{"formula": "diamond cubic Si", "case": "substitutional Pd dopant (Pd_Si)", "xc": "HSE06", "remark": "unreliable, as a larger cell changes the relaxation energy greatly", "mean phonon energy (hole capture at charge -1) [meV]": 37}